DFT results

crystal; space group; functional; crystal density [g/cm^3]; decomposition energy (negative if stable) [meV/atom]; cohesive energy (E_coh) [eV/atom]; density of states at the Fermi level [per eV per atom]
NbNi2Rh; Pmmn; r2SCAN; 10.09; 4; 5.67; 0.36